{"formula": "KRbCd2F6", "sg": "Fm-3m", "xc": "PET-MAD-S 1.6 (machine-learned potential)", "remark": "doubtful: the cell and its end members may not have kept one structure", "alloy formation enthalpy from the Pm-3m parent compounds RbCdF3 and KCdF3 [meV atom⁻¹]": 0.686}